Task: estimate the r2SCAN result for PdAs2 (C2/c).
Answer: hole effective mass mh* harmonically averaged over directions 0.231 m_e

Q: What does PBEsol give for orthorhombic BeSiN2 (Pna21)?
A: The hole effective mass mh* harmonically averaged over directions is 0.823 m_e.

Q: What does r2SCAN give for LuTaO4 (lutetium orthotantalate) (I-4m2, No. 119)?
A: The hole effective mass mh* harmonically averaged over directions is 2.857 m_e.

Q: What does LDA give for ordered AgCl0.5I0.5 (R-3m, No. 166) (remark: doubtful: the gap is so narrow that the bands may be inverted)?
A: The hole effective mass mh* harmonically averaged over directions is 0.371 m_e.

Q: What does WC give for a sheet of GaTe (gallium monotelluride) (+1.5% uniaxial strain in its plane, at right angles to a shortest lattice vector)?
A: The hole effective mass mh* harmonically averaged over directions is 1.584 m_e.

Task: estimate the PBEsol result for wurtzite magnesium monoxide (P6_3mc, No. 186).
Answer: hole effective mass mh* harmonically averaged over directions 0.972 m_e

Q: What does r2SCAN+rVV10 give for Al2BiLaO6 (P4_2/mcm, No. 132)?
A: The hole effective mass mh* harmonically averaged over directions is 1.135 m_e.

Task: estimate the PBE result for Ti3SrBa2O9 (Cmmm, No. 65) (remark: doubtful).
Answer: hole effective mass mh* harmonically averaged over directions 1.094 m_e

Q: What does PBE+D4 give for ordered CsCl0.25Br0.75 (Cmmm, No. 65) (-0.5% biaxial strain in the (001) plane) (remark: doubtful)?
A: The hole effective mass mh* harmonically averaged over directions is 1.624 m_e.

Task: estimate the LDA result for In2Sc2YN5 (Imm2, No. 44) (+2% biaxial strain in the (001) plane).
Answer: hole effective mass mh* harmonically averaged over directions 0.327 m_e, strain energy per atom 12.18 meV/atom and mean in-plane normal stress in the tension-positive convention 7.890 GPa

Task: estimate the PBEsol result for SnHfSr2O6 (Fm-3m, No. 225) (on the lattice of Sr2HfGeO6) (remark: doubtful).
Answer: hole effective mass mh* harmonically averaged over directions 1.105 m_e

Task: estimate the r2SCAN result for cubic La2O3 (Ia-3).
Answer: hole effective mass mh* harmonically averaged over directions 1.800 m_e